First-principles data

## sodium lithium molybdenum fluoride NaLi2MoF6 in R-3, ε_[0001] = +1.5%, uniaxial
hybrid DFT (HSE06) results
a-axis length: 5.293 Å
lattice parameter c: 15.14 Å
theoretical density: 3.348 g/cm3
mean nearest-neighbour distance: 1.935 Å
shortest F nearest-neighbour distance: 1.875 Å
longest center-to-vertex distance in the F coordination polyhedron: 2.409 Å

## Li2O in Fm-3m, +4.5% uniaxial strain along [111]
DFT (PBEsol) results
a-axis length: 4.628 Å
theoretical density: 2.006 g/cm3
mean nearest-neighbour distance: 1.979 Å
shortest O nearest-neighbour distance: 1.979 Å
longest center-to-vertex distance in the O coordination polyhedron: 2.078 Å
mean transverse strain ε_trans: -0.900 %
observed: unstrained Li2O (cF12, Fm-3m): a = 4.63 Å; unstrained Li2O (fluorite, Fm-3m): density = 2.01 g/cm³ (X-ray)